Simulation summary

r²SCAN predicts that hafnium nickel phosphide (HfNiP) [Pnma, no. 62] has a K_0 of 202 GPa.